{"formula": "4H-SiC(11-20) with an overlayer of SiO2", "case": "Si atom (bonded to 2 O at 1.58 to 1.59 Å and 1 C at 1.79 Å; 1.8 Å from the defect's centre; 0.5 Å into the amorphous SiO2 from the interface) at an O vacancy (charge +2; 2.0 Å into the amorphous SiO2 from the interface) in a stack", "xc": "hybrid DFT (HSE06)", "remark": "one small model of the interface; atoms move off their sites", "net charge on Si from ground-state IAO population analysis [e]": 1.62}
{"formula": "third intermediate in the aqueous cleavage of the Si-N bond of SiF3-NHSi(CH3)3 (a cluster model of SiCN) by water (helped by H3PO4)", "case": "3 further explicit waters, etchant at 1 mol/L, associative path; at this point: adduct", "xc": "B3LYP-D4/C-PCM", "length of the Si–N bond to the leaving group [Å]": 1.916}
{"formula": "a-In–Ga–Zn–O with cation ratio In:Ga:Zn = 1:3:6", "case": "In atom (neighbours O at 2.09, 2.10, 2.12, 2.17 and 2.24 Å; nearest metal Zn at 3.07 Å; 3.22 Å from the defect) at an O vacancy with one H 2.8 Å away (charge 0; as H on metal; the missing O was bonded to 2 In, 1 Ga and 1 Zn; the metals nearest to the vacant site are In at 1.2 Å, Zn at 1.9 Å, Ga at 2.5 Å, In at 3.2 Å and Zn at 3.4 Å)", "xc": "DFT (r2SCAN)", "remark": "a learned potential made the glass; it may ionize in a larger cell; this form is never the stable one in HSE06", "s-channel spin population in the atom's projector augmented-wave sphere [electrons]": 0.002, "p spin population ρp inside the atom's PAW sphere [electrons]": 0.000, "d-projected spin population within the atomic PAW sphere [electrons]": 0.000}
{"formula": "a-In–Ga–Zn–O with cation ratio In:Ga:Zn = 2:3:1", "case": "O atom (bonded to 2 In, 1 Ga and 1 Zn; 2.88 Å from the defect) at interstitial H (charge -1; as a hydroxyl; nearest metals Zn at 2.2 Å, In at 2.4 Å, In at 2.6 Å, In at 2.8 Å and Ga at 3.3 Å)", "xc": "HSE06 on r²SCAN geometries", "remark": "such values missed their lab check; a learned potential made the glass; metals trap two of the electrons, and in HSE06 such forms are almost never as stable as charge +1; the sign means little, as η is near 1", "oxygen-17 quadrupolar coupling C_Q [MHz]": -2.49}
{"formula": "4H-SiC", "sg": "#186", "case": "complex formed by a Si vacancy defect and a vanadium atom occupying a Si lattice site, Si(h) and Si(k) sites, total magnetization 1 μ_B (q = 0) and 2 μ_B (q = -1)", "xc": "HISS", "remark": "the same atoms are lower as another defect; the spin is unsure; may be a broken-symmetry spin state", "ΔQ (0/-1) [amu^½ Å]": 0.79, "largest atom displacement on changing charge state, 0/-1 [Å]": 0.07}
{"formula": "reactant adduct in the vapor-phase ligand-exchange step Zr(CH3)2Cl2 + Al(CH3)3 → Zr(CH3)3Cl + Al(CH3)2Cl", "case": "spin-zero state", "xc": "r²SCAN-D4//ωB97X-D3(BJ)", "remark": "not checked against measurements", "relative enthalpy at 298 K (vs. separated reactants) [kJ/mol]": -77.5}
{"formula": "amorphous HfO2 with 6.7 OH per nm²", "case": "band of the symmetric Hf-O stretch of OH bonded to two Hf (mixed with the Hf-O stretch of OH bonded to Hf; one mode per cell), 1.2 nm² cell", "xc": "DFT-PBEsol", "remark": "not checked against measurements; one small patch, and a learned potential made the glass; less sure, as it couples to atoms that were held", "surface-normal component of the infrared intensity per cell [km/mol]": 26}
{"formula": "amorphous In-Ga oxide (In:Ga = 1:5)", "case": "O atom (neighbours Ga at 1.79 Å (which has 3 O), Ga at 2.07 Å (5 O), In at 2.13 Å (4 O); 2.61 Å from the defect) at an O vacancy with one H 3.9 Å away (charge 0; as H on metal; the missing O was bonded to 1 In and 2 Ga; the metals nearest to the vacant site are Ga at 1.8 Å, In at 1.8 Å, Ga at 2.3 Å, In at 3.3 Å and Ga at 3.5 Å)", "xc": "DFT (r2SCAN)", "remark": "not checked against measurements; a learned potential made the glass; this form is never the stable one in HSE06", "isotropic hyperfine interaction constant of the ¹⁷O nucleus [MHz]": -19.7, "smallest-magnitude principal value of the ¹⁷O hyperfine tensor [MHz]": -6.4, "intermediate-magnitude ¹⁷O A-tensor principal component [MHz]": -6.8, "largest-magnitude principal value of the ¹⁷O hyperfine tensor [MHz]": -45.9}